Calculated properties

r2SCAN run on Y3Ni2MnAl3 (space group P-62m), -2.25% biaxial strain in the (0001) plane finished: net spin moment = 0.37 μ_B/atom